Simulation summary

According to GGA-PBEsol, trigonal Ir₂RhCo₃ (P3m1) has an elastic constant C13 of 148.9 GPa, an elastic constant C33 of 511.4 GPa, an elastic constant C44 of 128.8 GPa, a largest spin moment on one atom of 1.769 μB, a Poisson's ratio (Hill average) of 0.266 and a longitudinal speed of sound in a polycrystal of 5.790 km/s.

At the GGA-PBEsol level, tetragonal Mg₄FeRh₅ (P4/mmm) shows an elastic constant C13 of 105.5 GPa, an elastic constant C33 of 196.4 GPa, an elastic constant C44 of 90.84 GPa, a largest spin moment on one atom of 3.216 μB, a Poisson's ratio (Hill average) of 0.284 and a longitudinal speed of sound in a polycrystal of 5.520 km/s.

According to GGA-PBEsol, rhombohedral Y₂GaTe (R3̄m) has an elastic constant C13 of 51.67 GPa, an elastic constant C33 of 105.4 GPa, an elastic constant C44 of 57.06 GPa, a Poisson's ratio (Hill average) of 0.297, a longitudinal speed of sound in a polycrystal of 4.223 km/s and a transverse speed of sound in a polycrystal of 2.270 km/s.

According to GGA-PBEsol, tetragonal Co₃Ni₄ (I4/mmm) has an elastic constant C13 of 188.5 GPa, an elastic constant C33 of 332.9 GPa, an elastic constant C44 of 163.5 GPa, a largest spin moment on one atom of 1.715 μB and a Poisson's ratio (Hill average) of 0.288.

At the r²SCAN level, Fe3Co2Pt (P-3m1) shows an elastic constant C13 of 139.1 GPa, an elastic constant C33 of 334.8 GPa, an elastic constant C44 of 51.01 GPa, a largest spin moment on one atom of 3.192 μB, a Poisson's ratio (Hill average) of 0.353 and a longitudinal speed of sound in a polycrystal of 5.144 km/s.

At the SG4 level, Cu2CdO4 (I41/a) shows an elastic constant C13 of 109.0 GPa, an elastic constant C33 of 311.6 GPa, an elastic constant C44 of 54.80 GPa and a Poisson's ratio (Hill average) of 0.340.

At the r²SCAN level, CsTlCl2 (R3m) shows an elastic constant C13 of 14.70 GPa, an elastic constant C33 of 29.46 GPa, an elastic constant C44 of 10.65 GPa and a Poisson's ratio (Hill average) of 0.347.

At the GGA-PBEsol level, TaMoFe4 (P-3m1) (remark: doubtful) shows an elastic constant C13 of 157.6 GPa, an elastic constant C33 of 401.8 GPa, an elastic constant C44 of 113.2 GPa, a largest spin moment on one atom of 1.042 μB, a Poisson's ratio (Hill average) of 0.282 and a longitudinal speed of sound in a polycrystal of 6.054 km/s.